Calculated properties

- MgZn₃Si₄As₈ in P1, triclinic: r²SCAN mean distance from Zn to its 4 nearest neighbours 2.470 Å
- BiSbNb₂O₈ in P-1, triclinic: N12 (remark: doubtful: it includes the strain energy of another functional's geometry) energy of mixing from BiNbO4 and SbNbO4 in the P-1 structure -5.734 meV/atom
- RuAl₇ in Fmmm, orthorhombic: PBEsol (remark: without LO-TO splitting) highest zone-center phonon 378 cm⁻¹
- K₂Mg₂PAs in P4mm, tetragonal: PBEsol on HSE06 bands+SOC electron mobility at 300 K (mean over directions) 269.6 cm²/(V s), electron mobility at 300 K (in the basal plane) 290.9 cm²/(V s), electron mobility at 300 K (along c) 227.2 cm²/(V s), hole mobility at 300 K (in the basal plane) 22.47 cm²/(V s), hole mobility at 300 K (along c) 1.595 cm²/(V s)
- V₂In in I4/mmm, tetragonal, [001] axis strained uniaxially by -1.5%: r2SCAN+rVV10 density of states within about 0.2 eV of the Fermi level 0.644 states/eV per atom, mean Fermi velocity 3.740 10⁵ m/s, Drude plasma energy (mean over directions) 4.194 eV, Drude plasma energy (in the basal plane) 4.899 eV, Drude plasma energy (along c) 2.184 eV, resistivity times mean free path, ρλ (mean over directions) 11.95 10⁻¹⁶ Ω m²
- Ga₄PAsSb₂ in P-4m2, tetragonal, with the lattice vectors of In₄PAsSb₂: r²SCAN mean distance to the nearest neighbour 2.690 Å, mean distance from the Ga site to its 4 nearest neighbours 2.724 Å
- Ni₂In in Fd-3m, cubic: TPSS density of states within about 0.2 eV of the Fermi level 1.248 states/eV per atom
- Ta3S2 in I4/mmm: r2SCAN+D3(BJ) formation energy -0.80 eV per atom
- Ga₆BAs₇ in R3m, rhombohedral: revPBE0 volume 21.9 Å³ per atom
- Sr₄SnSi₂GeO₁₂ in P1, triclinic: rigid-ion Morse (force field) shear modulus (Hill average) 17.59 GPa, Young's modulus (Hill average) 46.74 GPa, highest zone-centre vibration of the computed cell 945.9 cm⁻¹, Poisson's ratio (Hill average) 0.328, longitudinal speed of sound in a polycrystal 4.016 km/s, transverse speed of sound in a polycrystal 2.030 km/s
- δ-TaNO, ε_biax = -1.5% in the (001) plane: PBEsol energy relative to the unstrained cell 6.825 meV/atom, mean in-plane stress, positive in tension -5.288 GPa
- Ga₃BN₄ in P-43m, cubic: PET-OMAD-S (machine-learned potential) energy of mixing from BN and GaN in the F-43m structure 192.6 meV/atom
- La₂SnSe₄ in C2/m, monoclinic: PBEsol electron effective mass 0.50 electron masses
- stannite Cu2HgSiTe4 in I-42m, +3% biaxial strain in the (110) plane: PBEsol (remark: without LO-TO splitting) highest zone-center phonon 331 cm⁻¹
- LuAlTa₂O₈ in Cmmm, orthorhombic, with the lattice vectors of ScAlTa₂O₈: HSE06 calculated smallest direct gap 4.047 eV
- CsRb₂Ir₃S₆ in Cm, monoclinic: HSE06 lattice constant a 6.429 Å, lattice constant b 11.13 Å, lattice constant c 7.525 Å, density 6.901 g/cm³, mean distance to the nearest neighbour 2.610 Å, β of the conventional cell 106.6 °